compound, space group, functional, result
zirconium sulfide Zr3S, P42/n, r²SCAN, volume per atom 19 Å^3/atom
Mo3Al2GeSi3, I4mm, r2SCAN+rVV10, formation enthalpy -0.3 eV per atom
zirconium cobalt boride Zr2Co6B, Fm-3m, r²SCAN, formation enthalpy -0.2 eV per atom
yttrium copper scandium telluride YCu2ScTe4, P2/m, r²SCAN, G-modulus 25 GPa; modulus of elasticity 64 GPa